When tetragonal Sc2CoZnC (scandium cobalt zinc carbide) (space group P4/mmm) is calculated with r²SCAN, the mean Bader basin volume (Sc) is 11.0 Å³, the mean Bader basin volume (Co) is 16.3 Å³, the mean Bader basin volume (Zn) is 24.1 Å³ and the mean Bader basin volume (C) is 12.8 Å³.
We ran r²SCAN on monoclinic Ca3Au7Si2 (calcium gold silicide) (space group P2/m) and found that its mean Bader basin volume (Ca) is 13.8 Å³, its mean Bader basin volume (Au) is 26.6 Å³ and its mean Bader basin volume (Si) is 13.1 Å³.